We ran r2SCAN+U on Na2AgMnCl6 in P1 and found that its formation energy from the elements is -1.5 eV atom⁻¹. When FeCo5Al4 in No. 123 is calculated with r²SCAN, the average imaginary part of the interband relative permittivity (800–2500 nm) is 30. We ran r²SCAN on LaNi5As2 in No. 71 and found that its plasma energy is 3.21 eV, its r.m.s. Fermi speed is 2.69 ×10⁵ m/s, its bulk resistivity × electron mean free path is 15.1 ×10⁻¹⁶ Ω m², its min. plasma freq. is 3.07 eV, its ω_p,max is 3.45 eV and its ρ × λ (best axis) is 13.9 ×10⁻¹⁶ Ω m². We ran r2SCAN+rVV10 on Rb5TaS4F2 in No. 38 and found that its occupation n_2p per F atom is 5.9 and its occupied F 2p band center relative to the valence band maximum is -2.56 eV. Measurements on CsClO4 (Pnma) find a bulk modulus of 15 GPa. We ran r²SCAN on caesium perchlorate (CsClO4) in No. 62 and found that its hydrostatic pressure coefficient of the energy gap is 207 meV/GPa, its calculated ∂E_g/∂(ln V) is -3.13 eV, its calculated slope of the minimum direct gap vs. ln(V/V_0) is -2.93 eV and its K is 15.1 GPa. When La3Al5O12 garnet is calculated with r²SCAN, the V_zz at the La nucleus is -17.1 ×10²¹ V/m², the La-site field-gradient asymmetry parameter is 0.20, the unsigned quadrupole coupling constant (QCC) of La is 85.4 MHz, the highest La NQR frequency is 18.2 MHz, the V_zz at the O nucleus is 4.15 ×10²¹ V/m² and the O-site field-gradient asymmetry parameter is 0.67. We ran r²SCAN on the 121Sb nuclear gamma resonance (NGR) spectrum of Au3SbS3 in No. 161 and found that its Sb isomer shift relative to InSb is -4.67 mm/s, its Sb quadrupole coupling constant is 8.98 mm/s, its V_zz at the Sb nucleus is -20.5 ×10²¹ V/m² and its Sb-site field-gradient asymmetry parameter is 0.00. When Mn3Sb4(N2H4)2(OH)2S8 in No. 2 is calculated with r2SCAN+rVV10, the abs(m_spin) on Mn (SOC) is 4.10 μB. We ran r2SCAN+U on CuNiAuO4 in No. 74 and found that its density of states at the Fermi energy including spin-orbit interaction is 0.34 per eV per atom. When Zr4TcZn3 in P4/mmm is calculated with r²SCAN, the spectral reflectance R(λ) at 450 nm is 52 %, the spectral reflectance R(λ) at 550 nm is 55 %, the spectral reflectance R(λ) at 633 nm is 54 % and the spectral reflectance R(λ) at 650 nm is 53 %. We ran r²SCAN on Ti7TaC8 in No. 225 and found that its average Bader volume of Ti is 7.8 Å^3, its average Bader volume of Ta is 10.4 Å^3 and its average Bader volume of C is 12.4 Å^3. When LiCePO in P4/nmm is calculated with r²SCAN, the valence-band hole effective mass within the ab plane is 0.42 m₀ and the effective mass of holes in the c direction is 0.96 m₀. When RbKCeBr6 in P-31c is calculated with r²SCAN, the E_g (r2SCAN, no SOC) is 1.45 eV. When Ru3AlSi2 in No. 123 is calculated with r²SCAN, the cell volume per atom is 13 Å³/atom. We ran r²SCAN on BaIrGe2 in No. 63 and found that its CIELAB lightness is 74, its CIE 1976 a* coordinate is 0.00, its CIELAB yellow-blue coordinate b* is 11 and its chroma C* is 11. We ran r2SCAN+rVV10 on Ca2FeCoB2 in No. 115 and found that its resistivity–mean free path product along the worst axis is 48.7 ×10⁻¹⁶ Ω m².